bare Al(111), surface Al atom (bonded to 9 Al, and to C of the adsorbate; 0.1 Å above the adsorbate-free surface's top heavy atom) beside intact adsorbed CO, coverage 0.91 per nm²; r2SCAN+rVV10; minimum bond distance r_min(Al–Al): 2.83 angstrom; maximum bond distance r_max(Al–Al): 2.89 angstrom; bond length between surface Al and adsorbate C: 2.01 angstrom